First-principles data

## Zr3Si3N8 (space group R3)
DFT (PBE) results
calculated largest energy gap near the Fermi level: 2.501 eV
calculated energy gap between occupied and unoccupied states: 2.501 eV